At the HSE06 level, a W substitutional on Sr in Aurivillius-phase Bi$_2$O$_9$SrTa$_2$ [Cmc2$_1$] (with the pure elements as reservoirs) (remark: a hybrid suits this metal reservoir poorly; not checked against measurements) shows a formation energy ΔE$_f$ with the Fermi level at the center of the bandgap of 2.86 eV, a ground-state defect charge for E$_F$ − E$_V$ = E$_g$/2 of 4 e, a ΔE$_f$(q = +4) with the Fermi energy at the VBM of -4.65 eV, a ΔE$_f$(q = +3) with the Fermi energy at the VBM of -2.12 eV, a ΔE$_f$(q = +2) with the Fermi energy at the VBM of 0.96 eV and a ΔE$_f$(q = +1) with the Fermi energy at the VBM of 4.36 eV.
According to r2SCAN+rVV10 with HSE06 band edges, an Ag interstitial defect in cristobalite-like GeSe$_2$ [I-42d] (with the pure elements as reservoirs) (remark: a lower state may be missing; not checked against measurements) has a formation energy ΔE$_f$ with the Fermi level at the center of the bandgap of 0.23 eV and a ground-state defect charge for E$_F$ − E$_V$ = E$_g$/2 of 1 e.